Simulation summary

When Cu2MnSnTeSe3 [Cm] is calculated with SevenNet-0 (machine-learned potential), the lowest zone-center optical phonon frequency (negative if imaginary) is 42.52 1/cm.